Computed values

1. P_Si substitutional defect at the (114) symmetric [1-10]-tilt grain boundary in C11b MoSi2, substituting on the most open Si site, one solute atom per 0.81 nm²: DFT-r2SCAN (remark: not checked against measurements) segregation energy from a substitutional site in bulk MoSi2 (negative if bound) -0.36 eV